We ran optB88-vdW on rhombohedral HfSeH2 in #166 (-3% isotropic strain within the (0001) plane) and found that its strain energy is 20.00 meV/atom and its mean biaxial stress (tension positive) is -8.879 GPa. When 4H-tin disulfide ([0001], [1-100] shear strain component = +3.6%) is calculated with rVV10, the strain energy is 0.945 meV/atom and the shear component of the stress tensor is 0.347 GPa. We ran rigid-ion Morse (force field) on rhombohedral NiBa3O4 in #167 (uniaxially strained by +1.2% along [11-20]) and found that its strain energy is 0.715 meV/atom and its uniaxial stress (tension positive) is 1.000 GPa. We ran DFT (LDA) on CsLaIn2I6 in R3 (+0.8% biaxial strain in the (0001) plane) and found that its strain energy is 0.256 meV/atom and its mean biaxial stress (tension positive) is 0.113 GPa. When orthorhombic Si7C in #38 (-3% biaxial strain parallel to (010), zero out-of-plane strain) is calculated with Tersoff (force field), the strain energy is 25.63 meV/atom and the mean biaxial stress (tension positive) is -8.446 GPa. When NaCl-type strontium oxide (uniaxially strained by +0.5% along [110]) is calculated with rigid-ion Morse (force field), the strain energy is 0.116 meV/atom and the uniaxial stress (tension positive) is 0.437 GPa. We ran GFN1-xTB (tight binding) on rhombohedral ordered In0.6Al0.4P0.8Sb0.2 in #160 (+3% isotropic strain within the (0001) plane) and found that its strain energy is 15.97 meV/atom and its mean biaxial stress (tension positive) is 3.291 GPa. We ran DFT-r2SCAN on tetragonal MgAs2 in #98 ([110], [001] shear strain component = +3.6%) and found that its strain energy is 2.646 meV/atom and its shear component of the stress tensor is 0.972 GPa.